We ran B2GP-PLYP-D3(BJ)//ωB97X-D3(BJ) on the gas-phase dissociation SeCl2 → SeCl + Cl (remark: not checked against measurements) and found that its bond dissociation energy at 0 K is 2.39 eV.
When the gas-phase dissociation GeH2(C2H4) → GeH(C2H4) + H is calculated with PBE0-D3(BJ)//ωB97X-D3(BJ) (remark: not checked against measurements), the bond dissociation energy at 0 K is 2.77 eV.